Y₂MgPo₄ [Pnma, #62] by DFT-HSE06 → calculated Eg^dir 1.59 eV